Computed values

Compound & Space group & Case & Method & Calculated smallest direct gap [eV] \\
\hline
NaCu2SbS4 & I-42m & - & HSE06 hybrid DFT & 1.416 \\
Hg4 Mg2 S1 Se5 & P3m1 & biaxially strained by -2% in the (0001) plane & HSE06 hybrid DFT & 0.426 \\
ZrSe3 & P21/m & +1.5% shear strain between [010] and [100] & TASK & 1.351 \\
Ag1 Cd1 In1 Mg1 S4 & Cm & sheared by +1.8% between the [001] and [010] axes & MS0 & 0.852 \\